First-principles data

- TiNb3C3 in R3m, (11-20) slab, 4.6 Å film: DFT (PBEsol) density of states within about 0.2 eV of the Fermi energy 0.755 states/eV per atom
- Ta3Nb4 in I4/mmm, (110) slab, 11.6 Å film: BEEF-vdW (remark: doubtful) density of states within about 0.2 eV of the Fermi energy 1.472 states/eV per atom
- Hf2VS2Se4 in Cm, sheet, 2 layers: vdW-DF2 density of states within about 0.2 eV of the Fermi energy 0.460 states/eV per atom, spin polarization P close to the Fermi level 83.46 %, maximum atom-resolved spin moment 1.181 μ_B
- Sc4Rh2AuCu in R-3m, (10-10) slab, 6.6 Å film: rev-vdW-DF2 density of states within about 0.2 eV of the Fermi energy 0.754 states/eV per atom
- LaCoC2 in Amm2: DFT (PBEsol) density of states within about 0.2 eV of the Fermi energy 0.400 states/eV per atom, mean Fermi velocity ⟨vF⟩ 1.985 10⁵ m/s
- TiIrGe in P-6m2, (11-20) slab, 10.6 Å film: v2-sregTM density of states within about 0.2 eV of the Fermi energy 0.932 states/eV per atom
- YScIr in P-62m: vdW-DF-C09 density of states within about 0.2 eV of the Fermi energy 1.248 states/eV per atom
- Hf2NbC3 in P-3m1: r2SCAN+SOC density of states within about 0.2 eV of the Fermi energy 0.248 states/eV per atom
- Au8CuIn2 in Immm, (001) slab, 11.8 Å film: HSE06 hybrid DFT density of states within about 0.2 eV of the Fermi energy 0.312 states/eV per atom
- Sc4Cu2ZnAl in R-3m, (11-20) surface, 7.0 Å film: r2SCAN+rVV10 density of states within about 0.2 eV of the Fermi energy 0.860 states/eV per atom
- Ti4Ir2Co in R-3m: vdW-DF2 density of states within about 0.2 eV of the Fermi energy 0.917 states/eV per atom, spin polarization P close to the Fermi level 27.66 %, maximum atom-resolved spin moment 0.661 μ_B
- La2AlSi in P21/m: DFT-LDA density of states within about 0.2 eV of the Fermi energy 0.916 states/eV per atom